When a neutral P-on-N antisite (site 3 of 3) in InAl3N3P (Pm) (32-atom cell) is calculated with M06-SX, the calculated maximum gap around the Fermi energy is 1.272 eV and the calculated energy gap between occupied and unoccupied states is 1.272 eV.

We ran GW (G0W0@r2SCAN) on Cu substituting for Ga in Ga2S2Te (I41md) (1 in 16) and found that its calculated maximum gap around the Fermi energy is 2.103 eV.